First-principles data

1. Na2H2Te (C2/c): HSE volume 20.1 Å³ per atom
2. ordered Ga0.2Al0.8N (Imm2, no. 44): r²SCAN (remark: doubtful) hole mass (harmonic mean over directions) 0.894 m_e
3. FeCoPI, atomically thin sheet, ε_biax = +1% in plane: r²SCAN (remark: doubtful) energy relative to the unstrained cell 2.131 meV/atom, mean in-plane stress, positive in tension 1.016 N/m
4. WCo2Al3 (P4/mmm, no. 123): GGA-PBEsol lowest optical phonon at the zone centre (negative if imaginary) 98.51 cm⁻¹
5. ordered Ba0.25Sr0.25Ca0.5ZnSi (C2/m, no. 12): SCAN (remark: doubtful) density of states within about 0.4 eV of the Fermi level 0.217 states/eV per atom
6. CsIBr6 (C2/m, no. 12): HSE (remark: doubtful: it relaxed to a cell whose proportions differ from the given one's by over 8%) formation energy -0.59 eV per atom
7. LiTaO3 (Pnma, no. 62), at a pressure of 12 GPa: HSE computed smallest direct gap 4.803 eV [lab value: LiTaO3 (R3c) at ambient pressure: smallest direct gap 4.9 eV (298 K)]
8. SiIBr2 (C2/m, no. 12): CAM-B3LYP computed smallest direct gap 7.534 eV
9. MgZnSnO4 (Cm): r²SCAN median energy of the optical transitions 9.694 eV
10. CuCo5 (Cmmm, no. 65): GGA-PBEsol net magnetic moment 1.34 μB per atom
11. Pt8Sn (I4/mmm, no. 139), +1.6% (110) biaxial strain, out-of-plane dimension fixed: GGA-PBEsol density of states within about 0.2 eV of the Fermi level 1.047 states/eV per atom, energy relative to the unstrained cell 12.66 meV/atom, mean in-plane stress, positive in tension 7.907 GPa
12. orthorhombic perovskite YScO3, +1.5% uniaxial deformation along [100], cell otherwise fixed: HSE computed smallest direct gap 6.249 eV, median energy of the optical transitions 10.13 eV
13. Ti3Se5 (C2/c, no. 15), uniaxial strain ∥ [010]: +3.6%: r²SCAN lattice constant a 12.13 Å, lattice constant b 6.461 Å, lattice constant c 9.355 Å, density 5.249 g/cm³, mean distance to the nearest neighbour 2.536 Å, shortest distance from Se to its first shell of neighbours 2.520 Å
14. Sc2TeN (P4/mmm, no. 123): GGA-PBEsol lowest optical phonon at the zone centre (negative if imaginary) -240.7 cm⁻¹
15. ordered Ba0.5Sr0.5ZrO3 (Imm2, no. 44), +2% uniaxial deformation along [100], cell otherwise fixed: r²SCAN (remark: doubtful) hole mass (harmonic mean over directions) 2.398 m_e
16. Co4Pd3Ni3 (P3m1, no. 156), uniaxial strain ∥ [11-20]: -1%: BEEF-vdW net magnetic moment 0.98 μB per atom
17. TiSn2NbSe3S5 (Pm): r²SCAN+D3(BJ) formation energy -0.85 eV per atom
18. PdNiCuSb (Pmmm, no. 47): SevenNet-0 (machine-learned potential) lowest optical phonon at the zone centre (negative if imaginary) 41.72 cm⁻¹
19. WRu4 (I4/m, no. 87): SevenNet-l3i5 (machine-learned potential) elastic constant C44 134.4 GPa, Poisson's ratio (Hill average) 0.367, longitudinal speed of sound in a polycrystal 5.481 km/s, transverse speed of sound in a polycrystal 2.512 km/s, elastic Debye temperature 346.3 K
20. ReB3 (R-3m), +1.5% biaxial strain in the (0001) plane: r²SCAN lattice constant a 5.254 Å, lattice constant c 9.295 Å, density 9.804 g/cm³, mean distance to the nearest neighbour 1.852 Å, shortest distance from B to its first shell of neighbours 1.724 Å, longest distance from B to its first shell of neighbours 1.805 Å
21. Cu3Pd3In2SnSb (Pm, no. 6), biaxial ε∥ = +1.5%, (001) plane: r²SCAN lattice constant a 5.497 Å, lattice constant b 4.439 Å, lattice constant c 7.469 Å, density 8.928 g/cm³, mean distance to the nearest neighbour 2.628 Å, shortest distance from Sb to its first shell of neighbours 2.473 Å
22. O3-type NaCoO2: PET-MAD-S 1.6+D3(BJ) (machine-learned potential) volume 9.2 Å³ per atom
23. SrCd2Sb2 (P-3m1, no. 164): r²SCAN formation energy -0.65 eV per atom
24. ordered ScMn2Si0.5Ge0.5C (Amm2, no. 38), under +2.25% shear between [100] and [001]: CHGNet 0.3.0 (machine-learned potential) (remark: doubtful: it relaxed to a cell whose proportions differ from the given one's by over 8%) energy relative to the unstrained cell 0.688 meV/atom, shear stress 0.749 GPa